Computed values

LDA gives monoclinic Sn2TeSe5S (space group No. 8) an ω_max(Γ) of the simulation cell of 271.6 1/cm.
HSE06 predicts that orthorhombic Mn2ZnGaGe2 (space group No. 63) (remark: doubtful) has an ω_max(Γ) of the simulation cell of 262.6 1/cm and an excess enthalpy over a mechanical mixture of I4/mmm MnGaGe and I4/mmm MnZnGe of -4.710 meV atom⁻¹.